Calculated properties

ordered Al0.25In0.75P [P-43m, No. 215]; DFT-PBE; energy of mixing from AlP and InP in the F-43m structure 10.90 meV/atom